Within PBEsol, the band of the rock of CH3 bonded to N (the 3rd highest in wavenumber of 4 such; one mode per cell) at the reacting site after the step SiMe3(NMe2) → SiMe3* + NMe2* on bare α-quartz SiO2(0001) reconstructed with surface Si-O-Si bridges (slab model with a cell area of 1.4 nm²) (remark: such values missed their lab check in r2SCAN+rVV10; the product may have lower forms) is found to have a harmonic wavenumber of 1070 cm-1.